Computed values

* Hf2ZrSeS5, isolated sheet: HSE03 ionization potential (IP) 6.61 eV
* CrOBr, isolated sheet: DFT-r2SCAN EA 4.62 eV